Computed values

formula, case, theory, remark, result
OH-terminated α-cristobalite SiO₂(101) bearing 4.9 single Si–OH groups per square nanometer, "C atom (in C3H9O2Si; bonded to 3 H and Si) of the adsorbed product of the step O-H* + SiMe(OMe)3 → O-SiMe(OMe)2* + MeOH, 0.61 nm⁻² coverage", r2SCAN ΔSCF on r2SCAN+rVV10 geometries, not checked against measurements; the product may have lower forms, core-level C 1s binding-energy shift (relative to C bonded to 3 H and Si in gaseous SiMe(OMe)3) 0.50 eV; initial-state part of the C 1s shift (relative to C bonded to 3 H and Si in gaseous SiMe(OMe)3) 1.04 eV; final-state (screening) part of the C 1s shift (relative to C bonded to 3 H and Si in gaseous SiMe(OMe)3) -0.54 eV
"OH-terminated m-HfO₂(1̄11) (terminal OH: 2.3 nm⁻², bridging OH: 2.3 nm⁻²)", "C atom (in C5H7O2; bonded to 3 H and C; one of 2 alike) of reacted acetylacetone (enol) (split into C5H7O2 (on Hf) and H (on O)), 0.76 nm⁻² coverage", HSE06 ΔSCF on r2SCAN+rVV10 geometries, not checked against measurements; other products may be lower, "core-level C 1s binding-energy shift (relative to C bonded to 3 H and C in gaseous Hacac, a mean over 2 such atoms) -0.67 eV"